Simulation summary

formula; system; theory; remark; result
otherwise Cl-terminated Si(001)-(2×1); reaction Si4H10(g) → Si2H5* + Si2H5* (dissociative adsorption) at the two atoms of one dimer (bare Si and bare Si), slab model with a 2.36 nm² lateral cell; rev-vdW-DF2//r2SCAN+rVV10; "r2SCAN+rVV10 missed its lab check on barriers; a lower path may exist"; "activation energy with respect to the adsorbed reactant 0.68 eV; transition-state energy relative to the separated reactants -0.16 eV; backward reaction barrier 2.32 eV; overall activation energy, largest rise from any state to a later one 0.68 eV"
α-cristobalite SiO2(101) with an F coverage of 4.9 nm⁻²; ligand transfer F* + AlCl(CH3)2 → Cl* + AlF(CH3)2, which hands Cl to a top Si atom (originally bonded to 3 O and 1 F), periodic surface cell, 1.63 nm² in area; HSE06-D3(BJ)//r2SCAN+rVV10; "r2SCAN+rVV10 missed its lab check on barriers; a higher saddle may lie on the way; the saddle covers only part of the step"; "reaction barrier with respect to the adsorbed reactant 0.76 eV; transition-state energy relative to the separated reactants 0.16 eV; effective activation energy Ea,eff (largest uphill climb from any state to a later one, desorption included) 0.87 eV"